Within transition-state theory on HSE06-D3(BJ)//r2SCAN+rVV10, the reaction O-H* + O-SnI3* → (O)2SnI2* + HI (later ligand exchange; following O-H* + SnI4 → O-SnI3* + HI; the grafted Sn is bonded to one O of the surface) on OH-covered a-SiO2 with 4.1 OH sites per nm² (1.45 nm² supercell) (remark: r2SCAN+rVV10 missed its lab check on barriers; one patch of a glass that a learned potential made) is found to have a log10 of the rate constant of crossing the barrier in s⁻¹ (100 °C) of -7.4, a log10 of the rate constant of crossing the barrier in s⁻¹ (200 °C) of -3.2, a log10 of the rate constant of crossing the barrier in s⁻¹ (300 °C) of -0.4 and a log10 of the rate constant of crossing the barrier in s⁻¹ (400 °C) of 1.5.